Calculated properties

product complex of the gas-phase abstraction Cu(iPr-amd) + NH2 → Cu(CH3CH(CH3)NC(CH3)NC(CH3)CH3) + NH3, doublet; iPr-amd: N,N'-diisopropylacetamidinate
functional: ωB97X-D3(BJ)
length of the C–H bond that is cleaved in the reaction: 3.33 Å
Mayer bond order for the carbon–hydrogen bond that undergoes cleavage in the reaction: 0.00
r_N–H (bond formed during the reaction): 1.02 Å
Mayer bond index of the N-H bond that the reaction creates: 0.96